Relaxed structures from a DFT study of interstitial Ag near the interface of amorphous HfO2 on amorphous InGaZn4O7

They can include metastable forms and reference structures, such as a clean host or a free molecule. Learned potentials proposed many of the starting structures, and made any amorphous part.

A periodic cell (AgGa11Hf40In11O157Zn44, charge +4, net moment 1 μB), relaxed in r2SCAN:
264
Lattice="11 0 0 0 11 0 0 0 26.5684" pbc="T T T"
O 4.622 8.541 0.029
O 7.674 8.466 0.041
O 3.092 6.495 0.455
O 10.846 6.922 0.672
In 1.535 2.664 0.769
Ag 6.928 6.83 0.921
Zn 9.403 5.405 0.988
O 9.864 9.486 1.041
Zn 0.176 10.877 1.049
O 1.962 10.037 1.113
Zn 2.987 8.422 1.193
Zn 6.121 1.592 1.292
O 1.456 4.623 1.429
O 5.436 10.692 1.423
O 5.98 5.136 1.531
In 7.943 10.256 1.495
Zn 3.471 0.137 1.794
Zn 4.273 6.049 1.938
O 10.982 1.645 1.974
O 7.949 1.274 2.161
O 2.728 1.889 2.342
O 8.522 6.812 2.3
Zn 10.191 8.008 2.316
O 8.939 4.088 2.42
Ga 9.361 2.278 2.661
Zn 6.885 4.013 2.839
O 4.099 7.817 2.826
O 5.625 2.529 2.985
Zn 5.348 9.243 2.974
Zn 1.414 5.238 3.201
O 7.195 9.543 3.321
Zn 1.053 1.855 3.643
O 3.47 5.404 3.616
In 3.691 3.259 3.7
O 0.064 6.59 3.651
O 4.066 10.657 3.814
O 10.264 9.197 3.995
In 8.949 5.755 4.14
Zn 5.553 0.897 4.243
O 1.634 3.582 4.324
O 9.922 1.915 4.444
O 7.096 4.795 4.601
Ga 3.561 7.052 4.647
Zn 10.188 0.011 4.723
O 2.211 8.454 4.663
Ga 0.437 7.996 4.828
Zn 8.231 8.968 4.801
O 1.339 0.407 5.052
Ga 2.823 10.161 5.074
O 4.621 2.362 5.349
Zn 6.211 3.431 5.64
O 8.229 7.218 5.606
O 5.079 7.516 5.575
O 10.013 5.009 5.799
Zn 1.025 4.706 5.861
O 6.088 0.023 6.04
Zn 9.527 3.115 6.057
Zn 6.482 6.229 6.095
O 8.894 10.409 6.085
O 2.372 6.117 6.204
Ga 1.169 1.439 6.631
O 0.051 7.913 6.604
Zn 5.423 9.126 6.632
O 7.748 2.498 6.699
O 3.549 9.936 6.777
Ga 7.675 0.592 6.875
Zn 4.589 1.137 6.853
O 0.423 3.08 6.877
O 5.395 4.718 6.948
In 9.443 6.594 7.328
Zn 10.264 9.614 7.423
O 2.755 1.287 7.526
Zn 3.666 5.318 7.497
O 0.014 0.416 7.649
Zn 1.776 7.488 7.715
O 7.69 5.547 7.991
O 6.339 8.418 8.236
O 5.242 2.046 8.475
In 6.583 3.692 8.457
Ga 2.66 10.533 8.457
O 7.644 0.303 8.677
Zn 0.649 3.928 8.697
O 10.808 5.686 8.686
O 9.397 8.427 8.739
O 1.402 9.179 8.69
O 3.414 6.947 8.827
O 2.61 4.209 8.878
Zn 3.305 2.409 9.212
Zn 4.638 8.396 9.328
Ga 0.219 0.979 9.416
In 6.769 6.496 9.586
O 4.181 10.281 9.578
Zn 5.727 0.603 9.652
O 10.7 2.66 9.809
In 7.723 9.401 9.758
O 1.993 0.759 9.884
O 5.362 4.943 10.027
In 10.97 9.016 10.328
O 10.055 10.93 10.334
Zn 8.285 1.376 10.405
O 7.381 3.144 10.41
Ga 10.335 5.961 10.438
In 3.299 5.545 10.456
O 8.476 6.158 10.842
O 6.059 8.052 10.766
O 4.076 2.122 11.015
O 0.603 7.165 11
O 6.923 0.012 11.073
Zn 5.58 3.377 11.36
O 8.961 8.918 11.498
In 3.308 10.996 11.521
Zn 8.456 4.304 11.611
O 10.453 4.597 11.7
Zn 10.809 2.664 11.776
O 1.551 9.803 11.921
O 2.304 4.61 12.086
O 3.724 6.923 12.087
Zn 2.067 7.967 12.171
O 9.115 1.631 12.274
Zn 9.433 10.666 12.258
Zn 2.762 2.681 12.415
Zn 8.319 7.41 12.501
Ga 5.197 7.98 12.484
O 4.717 9.757 12.573
Zn 6.384 10.803 12.921
O 1.024 1.842 13.02
Zn 0.592 5.458 13.073
O 5.149 4.032 13.155
O 3.726 0.976 13.434
O 6.554 7.081 13.378
O 8.189 4.127 13.541
Zn 3.505 5.145 13.6
Zn 1.042 10.902 13.706
O 6.55 1.627 13.756
Ga 8.277 2.287 13.827
O 9.549 6.671 13.831
O 1.357 7.16 13.78
Zn 6.484 5.131 13.932
O 10.203 10.028 13.939
Zn 10.693 8.15 14.299
O 7.136 9.635 14.33
O 2.971 3.233 14.436
O 10.95 4.277 14.632
Zn 4.107 10.3 14.591
Hf 4.826 2.249 14.665
O 4.526 8.255 14.764
O 2.201 9.814 14.892
Hf 1.154 2.714 15.018
O 9.284 1.53 15.172
Hf 9.265 5.259 15.265
O 3.109 5.822 15.399
Hf 2.589 7.787 15.37
Hf 8.711 10.335 15.4
Hf 6.513 7.872 15.521
O 7.257 5.922 15.584
O 0.95 0.912 15.729
O 4.777 0.701 16.015
O 5.144 3.798 16.006
O 0.58 8.145 16.123
O 8.558 8.363 16.093
O 8.194 3.769 16.216
O 7.524 0.467 16.58
O 1.877 3.347 16.862
O 10.178 10.142 16.874
Hf 1.328 10.271 16.901
Hf 3.428 4.681 17.042
O 5.358 6.543 17.013
O 9.819 5.953 17.076
O 5.916 9.073 17.067
Hf 8.73 2.081 17.176
O 2.891 8.744 17.168
Hf 6.593 4.713 17.336
Hf 10.154 7.914 17.533
Hf 5.821 0.051 17.672
O 10.248 3.351 18.111
O 2.005 0.629 18.182
Hf 4.451 7.909 18.194
O 10.163 0.876 18.25
O 7.264 2.851 18.325
O 2.958 6.197 18.325
Hf 1 2.27 18.53
O 4.878 4.256 18.467
O 7.691 5.816 18.74
O 0.463 9.219 18.688
O 8.761 8.581 18.909
O 4.642 9.893 18.958
O 7.439 0.219 19.053
O 5.11 1.497 19.246
Hf 9.572 5.042 19.17
O 0.184 6.603 19.188
O 2.291 3.756 19.331
Hf 9.262 10.508 19.62
O 5.545 7.309 19.841
Hf 1.826 5.675 20.041
Hf 4.197 3.232 20.065
Hf 7.61 7.515 20.191
Hf 7.188 1.972 20.305
O 8.64 3.603 20.414
O 0.575 1.926 20.513
Hf 1.109 8.86 20.486
O 2.693 7.537 20.617
Hf 4.368 10.978 20.582
O 8.966 1.117 20.816
O 10.916 4.601 20.794
O 2.406 10.331 20.797
O 9.024 6.351 20.864
O 5.919 3.492 21.074
O 10.784 10.307 21.105
O 3.34 1.703 21.198
O 3.603 5.016 21.27
O 8.261 9.394 21.262
O 6.168 0.49 21.478
Hf 10.007 2.714 21.585
Hf 4.652 7.266 21.72
O 4.85 9.326 21.716
Hf 1.583 0.817 21.961
O 6.727 7.644 22.121
O 10.908 7.916 22.106
O 1.379 5.879 22.329
Hf 10.214 5.84 22.396
Hf 6.684 9.845 22.542
O 7.778 2.481 22.693
O 1.548 3.023 22.859
Hf 6.477 4.025 22.961
Hf 10.003 9.802 22.99
O 10.769 1.107 23.057
Hf 2.83 4.461 23.102
O 8.035 5.418 23.161
O 1.295 9.736 23.156
O 10.197 3.962 23.294
O 5.356 5.952 23.35
O 3.482 7.732 23.287
Hf 1.483 7.663 23.516
O 8.29 10.786 23.536
O 4.534 3.359 23.556
O 2.53 0.804 23.824
O 8.804 8.158 23.927
Hf 7.169 6.965 24.147
O 5.706 0.619 24.283
O 5.965 8.775 24.333
Hf 7.744 1.442 24.551
Hf 0.372 2.506 24.56
O 0.032 6.698 24.609
O 2.591 5.736 24.669
Hf 4.05 1.834 24.858
O 6.991 3.495 24.929
Zn 8.997 4.265 24.938
O 10.695 9.585 24.992
O 9.409 2.241 25.214
Hf 4.087 7.206 25.199
Hf 1.818 10.387 25.157
O 2.384 3 25.414
O 2.198 8.355 25.363
O 8.641 6.044 25.781
O 5.892 6.269 25.778
Hf 9.704 8.047 25.83
O 3.702 0.019 25.891
O 0.06 4.124 25.905
Hf 5.59 10.168 25.868
O 0.799 0.97 26.015
O 7.336 0.235 26.249
Zn 5.829 4.224 26.297
Hf 1.235 5.752 26.279
O 4.988 2.505 26.555

A periodic cell (AgGa11Hf40In11O157Zn44, charge +4, net moment 1 μB), relaxed in r2SCAN:
264
Lattice="11 0 0 0 11 0 0 0 26.5684" pbc="T T T"
O 7.57 8.941 0.054
O 4.704 8.53 0.191
O 2.952 6.591 0.569
O 10.717 7.047 0.645
In 1.59 2.704 0.717
Ag 6.713 7.242 0.931
Zn 9.124 5.649 1.063
O 9.822 9.635 1.121
Zn 0.2 10.952 1.066
O 1.976 10.07 1.169
Zn 6.05 1.731 1.262
O 1.378 4.633 1.414
O 5.949 5.343 1.383
Zn 2.955 8.455 1.351
O 5.442 10.758 1.474
In 7.93 10.487 1.571
Zn 3.49 0.158 1.852
O 10.961 1.744 1.95
Zn 4.235 6.008 1.952
O 7.883 1.417 2.345
O 2.717 1.896 2.317
Zn 10.159 8.093 2.33
O 8.925 4.213 2.433
O 8.505 6.975 2.447
Ga 9.361 2.405 2.678
O 5.545 2.951 2.675
Zn 6.855 4.311 2.755
O 4.144 7.785 2.882
Zn 5.346 9.221 2.878
Zn 1.461 5.199 3.211
O 7.064 9.899 3.547
Zn 1.066 1.874 3.606
O 3.463 5.393 3.647
In 3.777 3.201 3.686
O 0.116 6.562 3.672
O 4.075 10.604 3.846
O 10.247 9.204 4.036
In 9.012 5.811 4.16
Zn 5.853 0.428 4.314
O 9.972 1.966 4.446
O 1.74 3.531 4.382
O 7.146 4.853 4.616
O 2.211 8.417 4.621
Zn 10.209 0.047 4.711
Ga 3.579 7.022 4.673
Ga 0.44 7.98 4.826
Zn 8.219 8.997 4.83
O 1.35 0.391 5.022
O 4.98 2.1 5.096
Ga 2.819 10.115 5.076
Zn 6.354 3.374 5.522
O 8.25 7.261 5.646
O 5.074 7.439 5.672
O 10.04 5.016 5.836
Zn 1.055 4.706 5.866
Zn 9.57 3.116 6.07
Zn 6.505 6.167 6.107
O 8.932 10.448 6.1
O 2.401 6.117 6.237
O 6.094 10.887 6.289
Ga 1.222 1.436 6.589
O 0.087 7.917 6.616
O 7.793 2.474 6.733
Zn 5.387 9.036 6.738
Zn 4.688 1.25 6.799
O 3.438 9.725 6.8
Ga 7.718 0.575 6.946
O 0.468 3.064 6.89
O 5.368 4.561 6.88
In 9.444 6.603 7.345
O 2.851 1.253 7.423
Zn 10.287 9.604 7.394
Zn 3.705 5.3 7.496
O 0.11 0.377 7.633
Zn 1.901 7.581 7.632
O 7.615 5.587 7.979
In 6.589 3.697 8.435
O 6.351 8.389 8.361
Ga 2.681 10.52 8.402
O 5.251 2.044 8.509
O 7.716 0.311 8.746
Zn 0.645 3.918 8.701
O 10.719 5.622 8.717
O 9.415 8.438 8.739
O 1.455 9.155 8.746
O 3.465 6.94 8.837
O 2.611 4.196 8.897
Zn 3.324 2.398 9.189
Ga 0.228 0.963 9.391
Zn 4.625 8.398 9.438
Zn 5.758 0.571 9.629
In 6.722 6.514 9.633
O 4.189 10.291 9.573
O 2.025 0.795 9.809
O 10.674 2.631 9.791
In 7.74 9.388 9.796
O 5.339 4.936 10.044
In 10.979 8.977 10.296
Zn 8.28 1.385 10.423
O 7.359 3.146 10.417
O 10.119 10.904 10.36
In 3.284 5.564 10.457
Ga 10.302 5.941 10.457
O 8.442 6.156 10.864
O 6.003 8.06 10.888
O 0.581 7.136 11.026
O 6.915 0.002 11.087
O 4.049 2.11 11.056
Zn 5.565 3.381 11.367
O 8.965 8.9 11.511
In 3.27 10.997 11.454
Zn 8.426 4.296 11.616
O 10.426 4.567 11.706
Zn 10.77 2.634 11.751
O 1.566 9.794 11.917
O 2.287 4.632 12.096
O 3.701 6.923 12.134
Zn 2.03 7.948 12.197
O 9.097 1.601 12.284
Zn 2.693 2.721 12.321
Zn 9.469 10.645 12.256
Zn 8.306 7.406 12.522
Ga 5.145 8.002 12.62
O 4.684 9.855 12.639
O 1.026 1.798 12.947
Zn 6.437 10.791 12.93
Zn 0.544 5.44 13.085
O 5.143 4.032 13.184
O 6.563 7.073 13.42
O 3.65 0.914 13.485
O 8.176 4.106 13.542
Zn 3.505 5.146 13.601
Zn 1.054 10.827 13.696
O 6.538 1.623 13.765
Ga 8.278 2.273 13.844
O 9.544 6.628 13.841
O 1.339 7.12 13.802
Zn 6.496 5.133 13.931
O 10.201 9.984 13.942
O 2.98 3.052 14.324
Zn 10.671 8.11 14.334
O 7.142 9.616 14.33
O 10.93 4.214 14.616
Hf 4.866 2.275 14.724
O 4.525 8.193 14.696
Zn 4.122 10.23 14.671
O 2.219 9.725 14.876
Hf 1.116 2.626 14.974
O 9.313 1.518 15.171
Hf 9.267 5.217 15.284
O 3.07 5.721 15.42
Hf 2.574 7.704 15.392
Hf 8.721 10.318 15.408
Hf 6.547 7.838 15.543
O 0.95 0.81 15.635
O 7.266 5.888 15.606
O 4.774 0.656 15.984
O 5.096 3.76 16.049
O 0.591 8.089 16.143
O 8.554 8.338 16.097
O 8.169 3.731 16.202
O 7.509 0.47 16.544
O 1.87 3.267 16.759
O 10.184 10.1 16.865
Hf 1.334 10.223 16.891
O 5.359 6.544 16.997
O 5.895 9.073 17.034
O 9.827 5.931 17.077
O 2.911 8.73 17.147
Hf 8.713 2.064 17.188
Hf 3.368 4.646 17.153
Hf 6.592 4.713 17.368
Hf 10.169 7.889 17.569
Hf 5.825 0.045 17.686
O 1.999 0.619 18.123
O 10.235 3.342 18.098
O 10.179 0.865 18.213
Hf 4.464 7.896 18.192
O 7.253 2.853 18.325
O 2.949 6.227 18.349
Hf 0.981 2.249 18.504
O 4.881 4.267 18.495
O 7.689 5.816 18.73
O 0.473 9.213 18.691
O 8.765 8.586 18.918
O 7.466 0.222 19.014
O 4.662 9.867 18.964
O 5.095 1.467 19.203
O 2.304 3.784 19.163
Hf 9.567 5.047 19.183
O 0.17 6.621 19.194
Hf 9.288 10.508 19.634
O 5.572 7.34 19.835
Hf 4.17 3.213 20.084
Hf 1.8 5.629 20.109
Hf 7.627 7.569 20.238
Hf 7.197 1.965 20.296
O 8.643 3.622 20.401
O 0.585 1.932 20.473
Hf 1.099 8.831 20.501
Hf 4.359 10.969 20.577
O 2.68 7.5 20.681
O 8.995 1.137 20.768
O 10.932 4.609 20.778
O 2.401 10.304 20.772
O 9.002 6.354 20.882
O 5.905 3.426 21.046
O 10.819 10.322 21.106
O 3.318 1.676 21.162
O 3.459 4.848 21.264
O 8.319 9.465 21.291
O 6.173 0.497 21.436
Hf 10.01 2.733 21.582
Hf 4.647 7.343 21.701
O 4.797 9.387 21.804
Hf 1.556 0.79 21.939
O 6.74 7.83 22.125
O 10.909 7.905 22.096
O 1.367 5.847 22.374
Hf 10.183 5.862 22.457
O 7.841 2.49 22.64
Hf 6.667 9.935 22.626
O 1.525 2.989 22.806
O 5.576 5.85 22.789
Hf 6.486 4.025 22.91
O 10.757 1.096 23.039
Hf 9.98 9.817 22.993
Hf 2.78 4.422 23.187
O 8.154 5.441 23.237
O 1.293 9.697 23.163
O 10.214 3.95 23.28
O 3.535 7.54 23.372
O 4.553 3.365 23.528
Hf 1.487 7.631 23.532
O 8.298 10.826 23.594
O 2.532 0.776 23.778
O 8.728 8.22 23.953
Hf 7.07 6.958 24.051
O 5.751 0.562 24.221
O 5.936 8.796 24.375
Hf 0.362 2.519 24.536
Hf 7.771 1.533 24.569
O 10.951 6.735 24.566
Hf 4.081 1.79 24.792
O 2.504 5.735 24.767
O 7.028 3.535 24.895
Zn 9.006 4.363 24.973
O 10.649 9.657 25.01
Hf 1.824 10.402 25.145
O 9.444 2.252 25.239
O 2.378 3.004 25.293
O 5.646 6.125 25.365
Hf 3.977 7.237 25.377
O 2.148 8.392 25.371
O 0.035 4.18 25.817
O 3.748 10.964 25.841
O 8.457 6.236 25.852
Hf 9.542 8.218 25.861
Hf 5.694 10.178 25.91
O 0.848 1.003 26.024
Zn 5.773 4.312 26.227
O 7.226 0.573 26.348
Hf 1.094 5.824 26.311
O 4.926 2.571 26.432

A periodic cell (AgGa11Hf40In11O157Zn44, net moment 1 μB), relaxed in r2SCAN:
264
Lattice="11 0 0 0 11 0 0 0 26.5684" pbc="T T T"
O 4.638 8.571 0.145
O 2.996 6.569 0.568
O 10.821 7.186 0.564
In 1.528 2.732 0.718
Zn 8.367 5.619 1.098
O 9.82 9.612 1.146
O 1.957 10.073 1.13
Zn 0.172 10.943 1.073
Zn 6.114 1.681 1.204
Zn 2.947 8.455 1.324
O 1.356 4.666 1.397
O 6.072 5.126 1.44
Ag 6.485 7.552 1.38
O 5.439 10.738 1.447
In 7.924 10.415 1.56
Zn 3.495 0.203 1.709
O 10.95 1.75 1.949
Zn 4.368 6.027 1.907
O 7.923 1.374 2.278
O 2.699 1.919 2.293
Zn 10.209 8.001 2.295
O 8.798 4.171 2.473
O 8.521 6.974 2.502
Ga 9.345 2.398 2.672
O 5.575 2.497 2.946
Zn 6.757 4.04 2.891
O 4.131 7.832 2.868
Zn 5.319 9.333 3.02
Zn 1.469 5.269 3.167
O 7.137 9.79 3.463
Zn 1.041 1.887 3.611
O 3.517 5.403 3.589
In 3.696 3.236 3.692
O 0.148 6.607 3.671
O 4.061 10.72 3.832
O 10.266 9.221 4.022
In 8.967 5.775 4.149
Zn 5.661 0.876 4.204
O 1.651 3.601 4.312
O 9.946 1.97 4.446
O 7.066 4.839 4.645
Ga 3.575 7.051 4.646
Zn 10.171 0.051 4.697
O 2.235 8.482 4.667
Ga 0.458 8.023 4.824
Zn 8.242 8.969 4.781
O 1.347 0.442 5.04
Ga 2.83 10.194 5.078
O 4.665 2.365 5.342
O 5.074 7.527 5.606
Zn 6.217 3.453 5.67
O 8.229 7.251 5.655
Zn 1.029 4.733 5.828
O 10.02 5.033 5.817
O 6.09 0.034 6.088
Zn 9.538 3.135 6.065
Zn 6.485 6.247 6.092
O 8.914 10.444 6.097
O 2.397 6.127 6.2
Ga 1.184 1.46 6.619
O 0.081 7.93 6.612
Zn 5.435 9.145 6.639
O 7.765 2.514 6.732
Zn 4.605 1.166 6.848
O 3.539 9.931 6.791
Ga 7.688 0.606 6.891
O 0.443 3.102 6.878
O 5.409 4.737 6.996
In 9.453 6.616 7.34
Zn 10.267 9.63 7.397
O 2.771 1.303 7.525
Zn 3.669 5.326 7.505
O 0.054 0.419 7.655
Zn 1.808 7.518 7.695
O 7.724 5.544 8.044
O 6.343 8.431 8.257
O 5.248 2.056 8.498
In 6.613 3.692 8.476
Ga 2.672 10.546 8.455
O 7.66 0.314 8.699
Zn 0.653 3.941 8.691
O 10.804 5.691 8.709
O 9.416 8.451 8.737
O 1.431 9.182 8.717
O 3.417 6.949 8.84
O 2.614 4.211 8.895
Zn 3.32 2.415 9.222
Zn 4.641 8.396 9.341
Ga 0.235 0.986 9.418
In 6.769 6.489 9.619
O 4.188 10.286 9.59
Zn 5.735 0.598 9.654
O 10.695 2.665 9.8
In 7.716 9.394 9.756
O 2.009 0.775 9.891
O 5.364 4.937 10.071
In 10.975 9.015 10.32
O 10.076 10.939 10.347
Zn 8.283 1.376 10.417
O 7.386 3.145 10.445
In 3.304 5.545 10.472
Ga 10.329 5.961 10.457
O 6.046 8.047 10.788
O 8.478 6.16 10.885
O 4.08 2.118 11.039
O 0.59 7.17 11.026
O 6.921 0.013 11.088
Zn 5.58 3.373 11.384
O 8.949 8.907 11.482
In 3.319 10.988 11.531
Zn 8.453 4.308 11.643
O 10.454 4.591 11.714
Zn 10.787 2.653 11.765
O 1.566 9.796 11.919
O 2.304 4.604 12.1
O 3.725 6.914 12.097
Zn 2.073 7.962 12.182
Zn 9.415 10.655 12.245
O 9.101 1.623 12.295
Zn 2.743 2.667 12.405
Zn 8.336 7.425 12.545
Ga 5.195 7.963 12.516
O 4.721 9.743 12.585
Zn 6.391 10.785 12.941
O 1.013 1.829 12.981
Zn 0.59 5.433 13.093
O 5.149 4.011 13.19
O 6.561 7.047 13.383
O 3.714 0.935 13.458
O 8.195 4.115 13.565
Zn 3.493 5.101 13.641
Zn 1.038 10.87 13.701
O 6.549 1.615 13.791
O 1.387 7.115 13.775
Ga 8.278 2.28 13.863
Zn 6.493 5.109 13.947
O 9.548 6.674 13.889
O 10.202 9.977 13.878
Zn 10.751 8.128 14.339
O 7.159 9.591 14.296
O 2.949 3.191 14.411
O 10.932 4.268 14.647
Zn 4.081 10.252 14.601
Hf 4.808 2.221 14.69
O 4.521 8.21 14.75
O 2.179 9.717 14.878
Hf 1.131 2.682 15.004
O 9.313 1.524 15.188
Hf 9.271 5.257 15.336
O 3.097 5.743 15.45
Hf 2.583 7.704 15.415
Hf 8.743 10.315 15.387
Hf 6.497 7.843 15.531
O 0.984 0.844 15.624
O 7.246 5.891 15.599
O 4.773 0.664 16.023
O 5.095 3.745 16.051
O 8.466 8.336 16.12
O 8.189 3.758 16.237
O 0.645 7.922 16.163
O 7.542 0.441 16.572
O 10.259 9.976 16.63
O 1.833 3.277 16.828
Hf 1.312 10.245 16.874
O 5.365 6.534 17.023
O 5.884 9.066 17.049
Hf 3.374 4.609 17.131
O 9.799 6.007 17.129
Hf 8.738 2.058 17.221
O 2.889 8.74 17.189
Hf 6.58 4.688 17.368
Hf 10.092 8.012 17.471
Hf 5.838 0.034 17.686
O 1.939 0.642 18.125
O 10.255 3.478 18.057
Hf 4.449 7.883 18.204
O 10.127 0.989 18.314
O 7.231 2.815 18.323
O 2.964 6.186 18.343
Hf 0.891 2.248 18.542
O 4.87 4.23 18.507
O 0.338 9.347 18.675
O 7.67 5.788 18.751
O 8.75 8.631 18.929
O 7.465 0.213 19.046
O 4.664 9.855 18.969
O 5.08 1.444 19.226
O 2.291 3.752 19.235
Hf 9.568 5.078 19.182
O 0.268 6.768 19.328
Hf 9.348 10.565 19.612
O 5.584 7.34 19.838
Hf 4.155 3.175 20.087
Hf 1.826 5.621 20.111
Hf 7.635 7.589 20.249
Hf 7.193 1.934 20.305
O 8.649 3.589 20.368
Hf 1.036 8.729 20.414
O 0.578 1.915 20.531
O 2.716 7.504 20.639
Hf 4.336 10.927 20.584
O 10.926 4.61 20.764
O 2.376 10.232 20.755
O 8.966 1.091 20.862
O 9.005 6.364 20.89
O 5.894 3.395 21.063
O 10.833 10.281 21.115
O 3.298 1.627 21.177
O 3.515 4.877 21.267
O 8.322 9.441 21.323
O 6.156 0.47 21.452
Hf 9.991 2.716 21.587
Hf 4.654 7.307 21.698
O 4.797 9.356 21.805
Hf 1.544 0.71 21.935
O 6.735 7.79 22.129
O 10.913 7.904 22.09
O 1.39 5.853 22.342
Hf 10.195 5.854 22.464
O 7.843 2.489 22.647
Hf 6.671 9.901 22.619
O 1.572 3.023 22.84
O 5.555 5.832 22.845
Hf 6.485 4.013 22.922
O 10.764 1.089 23.045
Hf 9.962 9.787 22.991
Hf 2.821 4.451 23.18
O 8.142 5.421 23.236
O 1.282 9.704 23.196
O 10.224 3.938 23.266
O 3.52 7.528 23.352
O 4.556 3.344 23.547
Hf 1.483 7.632 23.523
O 8.284 10.803 23.613
O 2.511 0.771 23.798
O 8.728 8.182 23.937
Hf 7.076 6.933 24.103
O 5.739 0.535 24.237
O 5.897 8.75 24.354
Hf 0.404 2.506 24.52
O 10.949 6.664 24.489
Hf 7.785 1.527 24.569
Hf 4.069 1.779 24.824
O 2.512 5.728 24.767
O 7.015 3.507 24.897
Zn 9.068 4.363 24.996
O 10.623 9.639 25.011
O 9.454 2.269 25.221
Hf 1.802 10.388 25.172
O 2.398 2.965 25.343
O 5.639 6.107 25.418
Hf 3.994 7.234 25.362
O 2.129 8.366 25.364
O 0.082 4.16 25.788
O 8.447 6.188 25.837
Hf 9.495 8.223 25.894
Hf 5.727 10.146 25.894
O 3.734 10.981 25.87
O 0.814 0.991 26.024
Zn 5.781 4.299 26.227
O 7.232 0.588 26.34
Hf 1.079 5.851 26.306
O 4.924 2.56 26.485
O 7.594 8.956 26.492
